crystal, system, method, remark, tr(ε∞)/3
ZrO₂ with the monoclinic P21/c structure and dual cation substitution by Ca (6.25%) and Mo (6.25%), "fully relaxed, single Zr₂₈Ca₂Mo₂O₆₄ SQS", DFT (LDA), not checked against measurements, 5.53
"Tm-doped m-Hf₀.₅Zr₀.₅O₂ (P21/c), 12.5 cat% Tm, with 3.12% compensating O vacancies", "fully relaxed, single Hf₁₄Zr₁₄Tm₄O₆₂ SQS", DFT-HSE06, not checked against measurements, 4.26